{"compound": "substitutional aluminum defect (Al_In) near the interface of bixbyite In2O3(001) capped with amorphous Al2O3", "system": "6.6 Å into the bixbyite In2O3 from interface 1", "method": "HSE", "remark": "one site in one model; shallow levels aren't counted", "stable charge with the Fermi level at the VBM of bixbyite In2O3 [e]": 2, "stable charge with the Fermi level at the CBM of bixbyite In2O3 [e]": 0.00}